First-principles data

1. two-step (AB) thermal ALD of Mo on single-crystal Mo(110), A = Mo(CH2CHCHCH2)3, B = (CH3)2NNH2, doses: 10 Pa for 2 s then 100 Pa for 10 s, with 5 s purges: a mean-field microkinetic model on RPBE//rev-vdW-DF2 (worse than guessing on published processes) (remark: this model missed its lab check; the precursor already loosens a ligand as it lands; the model has no sink for the precursor's carbon, so any that stays limits growth; no growth of Mo, with solid Mo2C favoured; that may be false, as this functional puts deposition too far uphill) net Mo growth per cycle (100 °C) 0.00 atoms/nm²